DFT results

ScInW2O8 [P-3m1]
functional: r2SCAN+U
ε_∞: 3.43
ε_ion: 21.3
refractive index (RI): 1.85
optical anisotropy Δn: 0.075
normal-incidence reflectance below the band gap: 0.089
electronic polarisability: 23.0 Å³ per formula unit